Calculated properties

[HSE06] Ca6Pt5RhF24 (space group P-1): ΔHf = -2.63 eV/atom
[r²SCAN] BaY₃Si₂ (space group P2₁/m): ΔHf = -0.55 eV/atom
[r²SCAN] Cu₄TaO₄ (space group P1): ΔHf = -1.41 eV/atom
[r²SCAN] Rh₃₂Be₁₅Si₁₇ (space group Im-3m): ΔHf = -0.82 eV/atom
[r²SCAN] Ca2OSe (space group Pnma): ΔHf = -2.68 eV/atom
[r2SCAN+U] Fe₂MoO₆ (space group P6₃/m): ΔHf = -1.69 eV/atom
[r2SCAN+U] HoCdMnScO6 (space group P4/nmm): ΔHf = -2.63 eV/atom
[r²SCAN] Ag₃GaSiO₅ (space group Cc): ΔHf = -1.45 eV/atom
[r2SCAN+U] LiWO3 (space group Pnma): ΔHf = -2.21 eV/atom
[r2SCAN+rVV10] MnZrSe₃ (space group R-3): ΔHf = -1.26 eV/atom
[r²SCAN] ScInS2 (space group P63/mmc): ΔHf = -1.51 eV/atom
[r²SCAN] ErY3Cu4Ge4 (space group P63mc): ΔHf = -0.76 eV/atom